Crystal & Symmetry & Case & Functional & Result \\
\hline
In$_{2}$CaTe$_{2}$I$_{2}$ & P3m1 & no spin & r²SCAN+rVV10 & cell volume per atom 37.7 Å³/atom \\
Cu$_{2}$CaP$_{2}$ & I4/mmm & - & r²SCAN+rVV10 & magnetization M 0.00 μ_B/atom \\